Computed values

LiSrCl3 (space group Cmcm) | r²SCAN0 (remark: the crystal is unstable) | width of the electrochemical stability window vs. Li: 4.12 V
ordered Rb0.5Li0.5Cl (space group P41212) | PBE0 (remark: the crystal is unstable) | width of the electrochemical stability window vs. Li: 3.78 V